Relaxed structures from a DFT study of Nb at the coincidence interface of Rh(111) with O-terminated α-quartz SiO2(0001)

They can include metastable forms and reference structures, such as a clean host or a free molecule. Learned potentials proposed many of the starting structures, and made any amorphous part.

A periodic cell (NbO48Rh91Si20), relaxed in r2SCAN with the first 25 atoms held:
160
Lattice="9.4058 2.3273 0 -6.7184 6.982 0 1.2485 0.1723 25.9086" pbc="T T T"
Si 6.759 2.801 22.11
Si -1.368 5.138 22.058
Si 3.538 5.823 22.062
Si 2.086 1.313 22.208
O 3.373 4.377 22.746
O -1.417 3.805 22.944
O 6.399 4.162 22.872
O -1.533 6.417 23.088
O -4.511 6.906 23.083
O 6.554 1.607 23.213
O 1.36 2.375 23.244
O 3.611 6.901 23.314
Rh -2.983 6.443 24.559
Rh 3.714 4.147 24.734
Rh -0.254 1.803 24.829
Rh 5.121 1.808 24.815
Rh 1.062 4.144 24.845
Rh 6.403 4.155 24.824
Rh -0.327 6.392 24.82
Rh 5.032 6.444 24.834
Rh 1.053 8.769 24.837
Rh 3.719 8.832 24.817
Rh 2.431 1.874 24.937
Rh -1.655 4.065 24.865
Rh 2.333 6.461 24.858
Rh 2.505 0.867 1.042
Rh 3.823 3.199 1.035
Rh 6.519 3.209 1.038
Rh -0.219 5.515 1.029
Rh 5.141 5.525 1.047
Rh 1.152 7.863 1.046
Rh -0.194 0.851 1.104
Rh -1.564 3.199 1.106
Rh 1.154 3.204 1.112
Rh -2.923 5.521 1.054
Rh 2.476 5.516 1.112
Rh -1.549 7.833 1.116
Rh 3.842 7.854 1.061
Rh 7.853 2.394 3.241
Rh -4.244 4.741 3.243
Rh -0.205 2.401 3.267
Rh 2.483 2.4 3.257
Rh 5.173 2.397 3.271
Rh -1.563 4.718 3.279
Rh 1.132 4.736 3.267
Rh 3.825 4.724 3.252
Rh 6.512 4.72 3.266
Rh -0.212 7.047 3.252
Rh -5.579 7.054 3.254
Rh -2.883 7.053 3.286
Rh 2.476 7.05 3.286
Rh 1.137 1.625 5.461
Rh 3.819 1.624 5.469
Rh 6.507 1.627 5.456
Rh -2.904 3.943 5.459
Rh 2.476 3.949 5.461
Rh 5.161 3.948 5.453
Rh 7.855 3.946 5.457
Rh -0.21 3.95 5.456
Rh -4.244 6.278 5.459
Rh -1.552 6.272 5.467
Rh 1.141 6.284 5.458
Rh 3.818 6.278 5.461
Rh 2.479 8.607 5.459
Rh -0.209 5.514 7.624
Rh 5.17 5.511 7.622
Rh -0.207 0.848 7.654
Rh 2.466 0.835 7.651
Rh -1.544 3.162 7.666
Rh 1.128 3.181 7.67
Rh 3.808 3.18 7.662
Rh 6.511 3.17 7.665
Rh -2.892 5.491 7.658
Rh 2.468 5.493 7.679
Rh -1.557 7.832 7.663
Rh 1.139 7.83 7.653
Rh 3.808 7.822 7.673
Rh 5.143 2.408 9.798
Rh 6.49 4.702 9.837
Rh -5.575 7.03 9.849
Rh -2.912 7.037 9.808
Rh -0.214 7.047 9.812
Rh 5.157 7.05 9.811
Rh -0.201 2.384 9.86
Rh 2.448 2.409 9.925
Rh 7.843 2.386 9.891
Rh -1.543 4.671 9.855
Rh 1.148 4.728 9.886
Rh 3.775 4.723 9.852
Rh 2.477 7.038 9.93
Rh 3.834 1.602 11.919
Rh -2.928 3.945 11.93
Rh 5.139 3.948 11.938
Rh -1.551 6.209 11.901
Rh 1.133 1.571 12.05
Rh 6.466 1.696 11.993
Rh -0.163 3.978 12.022
Rh 7.845 4.009 12.026
Rh 3.81 6.292 12.037
Rh 1.099 6.384 12.042
Rh 2.458 8.593 12.037
Rh -4.195 6.289 12.065
Nb 2.487 3.898 12.366
O 4.999 1.441 13.731
O 9.824 2.543 13.713
O 5.403 5.981 13.652
O 3.806 3.716 13.888
O 1.205 4.16 13.89
O 7.94 4.368 13.995
O 0.366 6.651 14.13
O -3.714 6.207 14.27
Rh -1.686 6.537 14.335
Si 4.387 2.54 14.828
Si 8.955 3.412 14.796
Si -3.62 4.671 14.84
Si 1.152 5.458 14.894
O -2.002 4.715 15.336
O 2.611 6 15.309
O 3.311 1.775 15.747
O 0.677 1.878 15.651
O 5.589 3.114 15.71
O 8.143 2.485 15.872
O 5.01 6.525 16.166
O 0.414 4.997 16.258
Si 1.939 1.557 16.59
Si 3.521 6.093 16.638
Si 6.75 2.544 16.682
Si -1.09 4.706 16.736
O -4.88 7.045 17.204
O -0.384 8.045 17.167
O -1.229 3.255 17.372
O 3.479 4.676 17.402
O 3.02 7.239 17.651
O 1.937 2.579 17.829
O -1.548 5.845 17.79
O 6.781 3.492 17.983
Si 3.755 8.505 18.341
Si -0.959 7.226 18.441
Si 2.619 3.859 18.511
Si 7.346 4.877 18.567
O 6.153 5.853 18.993
O 9.287 2.349 19.053
O 1.431 4.742 19.133
O -2.168 8.002 19.184
O 0.238 6.991 19.499
O 4.807 8.026 19.46
O 3.61 3.416 19.693
O -1.085 2.299 19.829
Si 5.696 6.879 20.153
Si 4.366 2.152 20.345
Si 9.105 3.306 20.343
Si 1.043 5.818 20.269
O 5.829 2.61 20.809
O 1.175 1.298 20.881
O -2.454 5.263 20.869
O 2.362 6.318 21.045
O 4.898 6.014 21.232
O 0.088 5.173 21.377
O 3.567 1.62 21.642
O 8.282 2.653 21.561

A periodic cell (NbO48Rh91Si20), relaxed in r2SCAN with the first 25 atoms held:
160
Lattice="9.4058 2.3273 0 -6.7184 6.982 0 1.2485 0.1723 25.9086" pbc="T T T"
Si 6.759 2.801 22.11
Si -1.368 5.138 22.058
Si 3.538 5.823 22.062
Si 2.086 1.313 22.208
O 3.373 4.377 22.746
O -1.417 3.805 22.944
O 6.399 4.162 22.872
O -1.533 6.417 23.088
O -4.511 6.906 23.083
O 6.554 1.607 23.213
O 1.36 2.375 23.244
O 3.611 6.901 23.314
Rh -2.983 6.443 24.559
Rh 3.714 4.147 24.734
Rh -0.254 1.803 24.829
Rh 5.121 1.808 24.815
Rh 1.062 4.144 24.845
Rh 6.403 4.155 24.824
Rh -0.327 6.392 24.82
Rh 5.032 6.444 24.834
Rh 1.053 8.769 24.837
Rh 3.719 8.832 24.817
Rh 2.431 1.874 24.937
Rh -1.655 4.065 24.865
Rh 2.333 6.461 24.858
Rh 2.503 0.859 1.044
Rh 3.82 3.192 1.034
Rh 6.515 3.203 1.038
Rh -0.223 5.508 1.03
Rh 5.136 5.521 1.049
Rh 1.149 7.857 1.048
Rh -0.198 0.845 1.103
Rh -1.567 3.192 1.104
Rh 1.15 3.196 1.116
Rh -2.927 5.515 1.051
Rh 2.472 5.508 1.11
Rh -1.552 7.826 1.116
Rh 3.837 7.846 1.067
Rh 7.849 2.381 3.242
Rh -4.252 4.725 3.249
Rh 3.818 4.71 3.249
Rh -0.211 2.387 3.269
Rh 2.478 2.386 3.257
Rh 5.168 2.384 3.27
Rh -1.57 4.705 3.276
Rh 1.126 4.723 3.27
Rh 6.507 4.705 3.264
Rh -5.584 7.042 3.259
Rh -2.891 7.038 3.288
Rh -0.218 7.033 3.251
Rh 2.47 7.04 3.29
Rh 1.134 1.608 5.468
Rh 3.813 1.603 5.469
Rh 6.498 1.605 5.457
Rh -2.911 3.925 5.455
Rh -0.217 3.933 5.462
Rh 2.467 3.928 5.458
Rh 5.153 3.931 5.451
Rh 7.847 3.928 5.452
Rh -4.244 6.255 5.473
Rh -1.558 6.256 5.461
Rh 1.129 6.26 5.459
Rh 3.807 6.254 5.469
Rh 2.473 8.587 5.464
Rh -0.224 0.813 7.634
Rh -0.21 5.479 7.643
Rh 5.152 5.478 7.641
Rh 2.452 0.831 7.672
Rh -1.55 3.135 7.652
Rh 6.504 3.143 7.663
Rh 1.11 3.164 7.689
Rh 3.798 3.158 7.654
Rh -2.914 5.468 7.65
Rh 2.464 5.475 7.67
Rh -1.565 7.799 7.665
Rh 1.126 7.8 7.658
Rh 3.795 7.802 7.673
Rh 5.126 2.376 9.798
Rh -1.563 4.654 9.832
Rh 6.46 4.682 9.82
Rh -5.598 7.002 9.831
Rh -2.918 6.997 9.82
Rh -0.231 7.001 9.813
Rh 5.132 7.024 9.82
Rh -0.223 2.392 9.885
Rh 2.429 2.362 9.899
Rh 7.819 2.354 9.883
Rh 3.748 4.698 9.852
Rh 2.451 7.022 9.931
Rh 1.102 4.684 9.967
Rh 3.791 1.56 11.916
Rh -2.914 3.897 11.931
Rh 5.136 3.919 11.942
Rh -1.514 6.142 11.924
Rh 1.157 1.51 12.005
Rh 6.428 1.597 11.986
Rh 7.768 3.918 11.951
Rh 3.795 6.288 12.027
Rh 2.476 8.59 12.028
Rh -4.176 6.201 12.073
Rh 1.085 6.368 12.061
Rh 2.398 3.965 12.158
Nb -0.282 3.742 12.438
O 5.058 1.4 13.724
O 9.832 2.649 13.689
O 3.872 3.672 13.69
O 5.55 5.926 13.712
O -1.095 2.445 13.871
O 1.096 4.17 13.901
O 0.432 6.702 14.174
O -3.661 6.187 14.281
Rh -1.627 6.528 14.374
Si 4.381 2.554 14.725
Si -0.367 1.26 14.752
Si -3.545 4.662 14.865
Si 1.206 5.478 14.896
O 2.709 5.925 15.267
O -1.93 4.723 15.388
O 3.31 1.797 15.663
O 0.712 1.951 15.716
O 8.036 2.723 15.682
O 5.504 3.193 15.676
O 5.067 6.552 16.192
O 0.499 5.054 16.292
Si 2.004 1.601 16.599
Si 6.714 2.674 16.61
Si 3.569 6.123 16.625
Si -1.007 4.778 16.778
O -0.314 8.162 17.144
O -4.831 7.094 17.217
O -1.12 3.349 17.461
O 3.54 4.758 17.471
O 3.015 7.323 17.551
O 2.04 2.625 17.83
O -1.49 5.956 17.767
O 6.793 3.611 17.91
Si 3.758 8.545 18.316
Si -0.904 7.337 18.415
Si 2.653 3.923 18.537
Si 7.378 4.946 18.58
O 9.285 2.391 19.02
O 6.18 5.918 18.986
O 4.58 1.111 19.139
O 1.43 4.788 19.115
O 0.272 7.064 19.49
O 4.77 8.03 19.454
O 3.601 3.477 19.753
O -1.109 2.301 19.865
Si 5.684 6.907 20.159
Si 4.364 2.19 20.348
Si 9.099 3.305 20.344
Si 1.039 5.86 20.259
O 5.832 2.63 20.808
O 1.169 1.294 20.883
O -2.483 5.293 20.894
O 2.355 6.33 21.056
O 4.889 6.012 21.216
O 0.066 5.192 21.336
O 3.565 1.611 21.624
O 8.28 2.632 21.554

A periodic cell (NbO48Rh92Si20), relaxed in r2SCAN with the first 25 atoms held:
161
Lattice="9.4058 2.3273 0 -6.7184 6.982 0 1.2485 0.1723 25.9086" pbc="T T T"
Si 6.759 2.801 22.11
Si -1.368 5.138 22.058
Si 3.538 5.823 22.062
Si 2.086 1.313 22.208
O 3.373 4.377 22.746
O -1.417 3.805 22.944
O 6.399 4.162 22.872
O -1.533 6.417 23.088
O -4.511 6.906 23.083
O 6.554 1.607 23.213
O 1.36 2.375 23.244
O 3.611 6.901 23.314
Rh -2.983 6.443 24.559
Rh 3.714 4.147 24.734
Rh -0.254 1.803 24.829
Rh 5.121 1.808 24.815
Rh 1.062 4.144 24.845
Rh 6.403 4.155 24.824
Rh -0.327 6.392 24.82
Rh 5.032 6.444 24.834
Rh 1.053 8.769 24.837
Rh 3.719 8.832 24.817
Rh 2.431 1.874 24.937
Rh -1.655 4.065 24.865
Rh 2.333 6.461 24.858
Rh 2.506 0.857 1.029
Rh 3.821 3.192 1.024
Rh 6.517 3.204 1.026
Rh -2.926 5.517 1.036
Rh -0.222 5.511 1.021
Rh 5.137 5.52 1.037
Rh 3.84 7.847 1.05
Rh 1.151 7.858 1.037
Rh -0.197 0.844 1.091
Rh -1.566 3.192 1.091
Rh 1.152 3.2 1.099
Rh 2.473 5.508 1.096
Rh -1.549 7.828 1.102
Rh -0.208 2.39 3.243
Rh 2.48 2.385 3.229
Rh 5.168 2.386 3.247
Rh 7.851 2.381 3.225
Rh -4.247 4.726 3.22
Rh -1.565 4.709 3.249
Rh 1.13 4.723 3.249
Rh 3.821 4.711 3.231
Rh 6.512 4.708 3.24
Rh -5.583 7.042 3.231
Rh -0.216 7.036 3.235
Rh -2.889 7.038 3.259
Rh 2.476 7.037 3.26
Rh 1.135 1.604 5.423
Rh 3.818 1.602 5.432
Rh 6.502 1.607 5.425
Rh -2.912 3.927 5.422
Rh -0.219 3.936 5.422
Rh 2.475 3.928 5.418
Rh 5.161 3.931 5.423
Rh 7.849 3.929 5.421
Rh -4.247 6.254 5.429
Rh -1.559 6.258 5.428
Rh 1.132 6.266 5.428
Rh 3.813 6.255 5.432
Rh 2.472 8.588 5.428
Rh -0.214 0.819 7.607
Rh 2.458 0.825 7.616
Rh -1.552 3.141 7.606
Rh 6.507 3.149 7.613
Rh 1.12 3.159 7.609
Rh 3.802 3.152 7.617
Rh -2.914 5.474 7.611
Rh -0.215 5.478 7.608
Rh 2.477 5.482 7.613
Rh 5.164 5.483 7.612
Rh -1.563 7.8 7.624
Rh 1.132 7.801 7.62
Rh 3.805 7.811 7.62
Rh 5.161 2.373 9.747
Rh 7.84 2.335 9.822
Rh -0.214 2.353 9.759
Rh 2.472 2.366 9.801
Rh -1.576 4.682 9.75
Rh 1.162 4.709 9.817
Rh 3.806 4.704 9.759
Rh 6.499 4.664 9.816
Rh -5.597 7.003 9.814
Rh -2.916 7.005 9.773
Rh -0.222 7.006 9.774
Rh 2.445 7.022 9.832
Rh 5.146 7.022 9.796
Rh 1.156 1.59 11.91
Rh 3.799 1.559 11.874
Rh 6.473 1.616 11.92
Rh -2.961 3.892 11.906
Rh -0.207 3.935 11.918
Rh 5.115 3.951 11.922
Rh -1.579 6.207 11.885
Rh 3.78 6.253 11.911
Rh 2.47 3.919 11.996
Rh 7.829 3.863 11.952
Rh -4.244 6.241 12.017
Rh 1.088 6.269 12.049
Rh 2.498 8.56 11.989
O 5.04 1.449 13.66
O 3.896 3.791 13.71
O 6.53 5.956 13.974
O 2.919 8.584 13.981
Nb -0.831 3.41 14.065
O 8.184 3.846 14.078
O 0.527 6.672 14.16
Rh -1.534 6.607 14.403
O -3.597 6.234 14.455
Si 4.419 2.619 14.682
O 0.818 4.078 14.786
Si 9.063 2.719 14.932
Si -3.338 4.771 15.03
Si 1.21 5.619 15.176
O 2.778 5.896 15.354
O 0.724 1.405 15.64
O 3.319 1.9 15.625
O 5.626 3.153 15.615
O -1.693 4.897 15.613
O 8.053 2.161 16.057
O 5.196 6.426 16.175
Si 2.049 1.564 16.56
Si 6.653 2.585 16.728
O 0.534 5.676 16.675
Si 3.681 6.12 16.672
Si -0.85 4.976 17.086
O -4.574 7.164 17.405
O -0.708 8.26 17.391
O -0.94 3.447 17.533
O 3.202 7.401 17.509
O 1.914 2.771 17.627
O 3.603 4.799 17.581
O 6.875 3.715 17.839
O -1.605 5.932 18.11
Si 3.872 8.595 18.369
Si 2.593 3.937 18.513
Si 7.468 5.001 18.577
Si -1.052 7.357 18.675
O 9.339 2.423 18.993
O 6.244 5.952 18.97
O 1.392 4.826 19.115
O 4.419 1.01 19.443
O 0.259 7.132 19.593
O 4.76 8.012 19.561
O 3.465 3.407 19.747
O -1.066 2.314 19.878
Si 5.7 6.873 20.183
Si 9.125 3.303 20.339
Si 1.036 5.886 20.289
Si 4.303 2.247 20.475
O 5.801 2.708 20.806
O 1.208 1.281 20.862
O -2.486 5.28 20.914
O 2.367 6.343 21.052
O 4.894 5.944 21.198
O 0.071 5.183 21.344
O 8.272 2.62 21.517
O 3.579 1.727 21.801

A periodic cell (NbO48Rh91Si20), relaxed in r2SCAN with the first 25 atoms held:
160
Lattice="9.4058 2.3273 0 -6.7184 6.982 0 1.2485 0.1723 25.9086" pbc="T T T"
Si 6.759 2.801 22.11
Si -1.368 5.138 22.058
Si 3.538 5.823 22.062
Si 2.086 1.313 22.208
O 3.373 4.377 22.746
O -1.417 3.805 22.944
O 6.399 4.162 22.872
O -1.533 6.417 23.088
O -4.511 6.906 23.083
O 6.554 1.607 23.213
O 1.36 2.375 23.244
O 3.611 6.901 23.314
Rh -2.983 6.443 24.559
Rh 3.714 4.147 24.734
Rh -0.254 1.803 24.829
Rh 5.121 1.808 24.815
Rh 1.062 4.144 24.845
Rh 6.403 4.155 24.824
Rh -0.327 6.392 24.82
Rh 5.032 6.444 24.834
Rh 1.053 8.769 24.837
Rh 3.719 8.832 24.817
Rh 2.431 1.874 24.937
Rh -1.655 4.065 24.865
Rh 2.333 6.461 24.858
Rh 2.498 0.872 1.045
Rh 3.816 3.203 1.034
Rh 6.511 3.213 1.038
Rh -2.933 5.526 1.05
Rh -0.227 5.521 1.029
Rh 5.131 5.53 1.044
Rh 1.144 7.867 1.048
Rh -0.202 0.856 1.104
Rh -1.572 3.203 1.105
Rh 1.147 3.21 1.11
Rh 2.467 5.522 1.111
Rh -1.556 7.838 1.115
Rh 3.832 7.859 1.061
Rh 7.836 2.404 3.244
Rh -4.259 4.749 3.236
Rh -0.223 2.409 3.266
Rh 2.465 2.406 3.252
Rh 5.155 2.407 3.269
Rh -1.579 4.73 3.273
Rh 1.114 4.744 3.268
Rh 3.808 4.733 3.251
Rh 6.498 4.731 3.261
Rh -5.597 7.061 3.258
Rh -2.901 7.062 3.285
Rh -0.229 7.058 3.255
Rh 2.46 7.058 3.288
Rh 5.136 3.969 5.449
Rh 1.113 1.64 5.456
Rh 3.796 1.638 5.464
Rh 6.475 1.637 5.457
Rh -2.929 3.962 5.451
Rh -0.233 3.969 5.455
Rh 2.452 3.963 5.453
Rh 7.83 3.958 5.461
Rh -4.268 6.292 5.463
Rh -1.574 6.286 5.463
Rh 1.116 6.295 5.463
Rh 3.793 6.291 5.457
Rh 2.451 8.618 5.461
Rh -0.251 0.876 7.638
Rh -1.578 3.195 7.648
Rh 6.476 3.197 7.646
Rh 5.135 5.52 7.62
Rh 2.435 0.861 7.66
Rh 1.096 3.196 7.665
Rh 3.774 3.189 7.659
Rh -2.924 5.511 7.654
Rh -0.234 5.522 7.652
Rh 2.442 5.515 7.691
Rh -1.585 7.848 7.654
Rh 1.106 7.853 7.657
Rh 3.782 7.851 7.664
Rh -0.268 2.401 9.837
Rh 5.114 2.422 9.797
Rh 3.764 4.739 9.835
Rh -2.967 7.044 9.832
Rh -5.61 7.057 9.848
Rh -0.269 7.068 9.814
Rh 5.115 7.09 9.803
Rh 2.45 2.399 9.863
Rh 7.784 2.398 9.876
Rh -1.577 4.71 9.857
Rh 1.122 4.736 9.906
Rh 6.46 4.729 9.859
Rh 2.422 7.065 9.877
Rh 1.129 1.66 11.947
Rh -2.942 3.99 11.926
Rh -1.653 6.24 11.933
Rh 3.702 1.515 11.994
Rh 6.379 1.691 11.973
Rh -0.241 4.016 12.049
Rh 5.115 4.015 11.952
Rh 7.803 3.977 12.005
Rh 1.038 6.408 12.047
Rh 3.753 6.382 11.952
Rh 2.418 8.652 11.978
Rh 2.443 3.998 12.216
Nb -4.471 6.34 12.699
O 5.321 6.589 13.641
O 5.094 1.467 13.739
O 4.015 3.802 13.764
O 1.149 4.103 13.824
O 8.178 4.022 13.942
O 3.212 8.911 13.921
O 0.459 6.646 14.128
Rh -1.564 6.606 14.42
O -3.617 6.454 14.655
Si 4.52 2.648 14.774
Si 9.137 3.089 14.816
Si 1.232 5.389 14.826
Si -3.539 4.845 15.046
O 2.702 5.907 15.272
O -1.92 4.731 15.387
O 0.88 1.665 15.507
O 5.763 3.18 15.642
O 3.454 1.96 15.776
O 8.264 2.388 15.998
O 0.511 4.964 16.227
O 5.083 6.484 16.245
Si 2.085 1.563 16.559
Si 3.548 6.091 16.635
Si 6.818 2.547 16.694
Si -0.969 4.685 16.767
O -0.425 8.072 17.157
O -4.708 7.081 17.269
O -1.142 3.229 17.381
O 3.512 4.721 17.469
O 3.053 7.317 17.553
O 1.907 2.634 17.747
O -1.443 5.82 17.815
O 6.82 3.495 17.994
Si 3.808 8.534 18.321
Si -0.928 7.236 18.45
Si 2.606 3.864 18.506
Si 7.394 4.879 18.571
O 9.33 2.378 19.019
O 6.204 5.863 18.983
O 1.419 4.746 19.132
O -2.154 7.968 19.206
O 0.291 7.035 19.489
O 4.792 7.984 19.463
O 3.572 3.364 19.683
O -1.059 2.304 19.847
Si 5.704 6.857 20.155
Si 9.119 3.296 20.335
Si 1.05 5.834 20.266
Si 4.364 2.134 20.352
O 5.82 2.62 20.81
O 1.186 1.285 20.878
O -2.467 5.261 20.881
O 2.368 6.321 21.043
O 4.898 5.98 21.218
O 0.078 5.194 21.359
O 8.276 2.635 21.537
O 3.573 1.611 21.655

A periodic cell (NbO48Rh91Si20), relaxed in r2SCAN with the first 25 atoms held:
160
Lattice="9.4058 2.3273 0 -6.7184 6.982 0 1.2485 0.1723 25.9086" pbc="T T T"
Si 6.759 2.801 22.11
Si -1.368 5.138 22.058
Si 3.538 5.823 22.062
Si 2.086 1.313 22.208
O 3.373 4.377 22.746
O -1.417 3.805 22.944
O 6.399 4.162 22.872
O -1.533 6.417 23.088
O -4.511 6.906 23.083
O 6.554 1.607 23.213
O 1.36 2.375 23.244
O 3.611 6.901 23.314
Rh -2.983 6.443 24.559
Rh 3.714 4.147 24.734
Rh -0.254 1.803 24.829
Rh 5.121 1.808 24.815
Rh 1.062 4.144 24.845
Rh 6.403 4.155 24.824
Rh -0.327 6.392 24.82
Rh 5.032 6.444 24.834
Rh 1.053 8.769 24.837
Rh 3.719 8.832 24.817
Rh 2.431 1.874 24.937
Rh -1.655 4.065 24.865
Rh 2.333 6.461 24.858
Rh 2.507 0.879 1.046
Rh 3.823 3.21 1.036
Rh 6.518 3.22 1.038
Rh -0.221 5.526 1.034
Rh 5.141 5.538 1.048
Rh 1.152 7.873 1.048
Rh -0.195 0.864 1.104
Rh -1.565 3.211 1.104
Rh 1.153 3.217 1.112
Rh -2.923 5.535 1.053
Rh 2.477 5.529 1.11
Rh -1.548 7.846 1.115
Rh 3.843 7.868 1.058
Rh 7.853 2.42 3.239
Rh -4.244 4.763 3.237
Rh -0.207 2.428 3.268
Rh 2.482 2.426 3.255
Rh 5.173 2.421 3.269
Rh -1.564 4.745 3.284
Rh 3.823 4.747 3.257
Rh 6.511 4.745 3.267
Rh 1.132 4.759 3.27
Rh -5.58 7.079 3.256
Rh -2.885 7.08 3.285
Rh -0.208 7.07 3.259
Rh 2.479 7.076 3.284
Rh 6.507 1.667 5.45
Rh 1.138 1.661 5.461
Rh 3.818 1.661 5.471
Rh -2.907 3.983 5.454
Rh -0.214 3.989 5.467
Rh 2.479 3.984 5.462
Rh 5.16 3.985 5.464
Rh 7.854 3.983 5.453
Rh -4.245 6.315 5.46
Rh -1.554 6.317 5.465
Rh 1.144 6.322 5.458
Rh 3.822 6.314 5.463
Rh 2.48 8.646 5.46
Rh -1.534 3.224 7.642
Rh -2.898 5.542 7.648
Rh 5.155 5.548 7.644
Rh -0.188 5.555 7.643
Rh -1.551 7.867 7.641
Rh -0.215 0.901 7.656
Rh 2.465 0.901 7.669
Rh 1.135 3.229 7.668
Rh 3.814 3.231 7.681
Rh 6.507 3.218 7.664
Rh 2.467 5.547 7.668
Rh 1.145 7.883 7.655
Rh 3.809 7.874 7.669
Rh 5.152 2.478 9.832
Rh -1.535 4.751 9.833
Rh 6.495 4.761 9.815
Rh -2.907 7.098 9.798
Rh -0.209 7.121 9.797
Rh 5.157 7.094 9.793
Rh -0.213 2.44 9.867
Rh 2.461 2.436 9.902
Rh 7.815 2.455 9.891
Rh 1.156 4.779 9.884
Rh -5.586 7.091 9.855
Rh 2.461 7.105 9.916
Rh 3.824 4.74 9.964
Rh 3.802 1.65 11.93
Rh -2.842 4.023 11.88
Rh -1.554 6.335 11.871
Rh 1.167 1.598 12.044
Rh 6.427 1.793 12.024
Rh -0.234 4.041 12.023
Rh 7.795 4.032 12.028
Rh 3.804 6.408 11.976
Rh 2.432 8.697 12.035
Rh 2.419 4.043 12.134
Rh -4.22 6.301 12.056
Rh 1.078 6.455 12.059
Nb 5.129 4.181 12.294
O 5.531 5.793 13.632
O 9.823 2.574 13.721
O 4.986 1.363 13.757
O 1.092 4.106 13.77
O 3.949 3.662 13.865
O 7.855 4.312 14.029
O 0.352 6.634 14.136
O -3.732 6.047 14.232
Rh -1.691 6.455 14.321
Si 8.917 3.396 14.808
Si 1.136 5.372 14.806
Si 5.82 6.861 14.829
Si 4.382 2.456 14.855
O 2.612 5.889 15.229
O -1.991 4.636 15.345
O 3.238 1.746 15.716
O 0.617 1.88 15.675
O 5.568 3.022 15.762
O 8.14 2.43 15.876
O 4.998 6.391 16.119
O 0.433 4.924 16.206
Si 1.886 1.528 16.59
Si 3.489 6.013 16.581
Si 6.761 2.478 16.706
Si -1.056 4.645 16.732
O -4.918 7.004 17.171
O -0.359 7.978 17.184
O -1.21 3.203 17.38
O 3.437 4.614 17.374
O 3.012 7.187 17.578
O -1.515 5.785 17.788
O 1.915 2.522 17.851
O 6.798 3.44 17.996
Si 3.74 8.44 18.305
Si 2.602 3.812 18.509
Si -0.952 7.171 18.452
Si 7.366 4.826 18.574
O 6.175 5.797 19.009
O 9.287 2.267 19.063
O 1.427 4.701 19.145
O -2.159 7.958 19.191
O 4.817 7.961 19.399
O 0.241 6.956 19.514
O 3.62 3.381 19.671
O -1.054 2.247 19.822
Si 5.709 6.848 20.143
Si 4.375 2.125 20.339
Si 9.118 3.247 20.34
Si 1.048 5.786 20.278
O 5.833 2.598 20.806
O 1.186 1.252 20.875
O -2.449 5.253 20.857
O 2.368 6.305 21.035
O 4.901 6.013 21.236
O 0.096 5.153 21.393
O 3.568 1.618 21.641
O 8.283 2.629 21.568
